DFT results

polar orthorhombic (Pca21) HfO$_{2}$ with N on 9.38% of the anion sites and compensating vacancies on 4.69% of the O sites, fully relaxed Hf$_{32}$O$_{55}$N$_{6}$ supercell / DFT (LDA) / tr(ε^S)/3 (static, relative): 24.1 / ε$_{aa}$(0) at fixed strain, a being the long axis: 20.7 / ε$_{b}$ at fixed strain (static): 23.4 / static relative permittivity ε$_{r}$ along the polar c-axis at constant strain: 28.2
polar orthorhombic (Pca21) ZrO2 with Gd on 6.25% of the cation sites and Nb on 6.25% of the cation sites, stress-free, one quasi-random Zr28Gd2Nb2O64 cell / DFT (LDA) / tr(ε^S)/3 (static, relative): 25.6 / ε$_{aa}$(0) at fixed strain, a being the long axis: 22.1 / ε$_{b}$ at fixed strain (static): 28.1 / static relative permittivity ε$_{r}$ along the polar c-axis at constant strain: 26.7
a (001) superlattice of rock-salt SrO and BaO, 1 and 1 cation planes in turn, stress-free, space group P4mm, pseudocubic axes a ≤ b, single domain at 0 K and fixed strain / DFT-PBEsol (remark: not checked against measurements; functionals disagree over twofold along one direction; functionals disagree on whether it's polar; the cell is polar, so this may be a frozen ferroelectric's response) / mean static relative permittivity: 40.3 / static dielectric constant along the stacking direction: 24.2 / a-axis static dielectric constant: 48.4 / static ε$_{r}$ along b: 48.4 / static permittivity parallel to the c axis: 24.2
monoclinic (P21/c) HfO2 with Nd on 6.25% of the cation sites and compensating vacancies on 1.56% of the O sites, stress-free, one quasi-random Hf30Nd2O63 cell / DFT-HSE06 / tr(ε^S)/3 (static, relative): 17.4 / lowest eigenvalue of the clamped static dielectric tensor: 14.9 / intermediate principal static dielectric constant at constant strain: 18.0 / greatest principal value of the static relative permittivity tensor at zero strain change: 19.4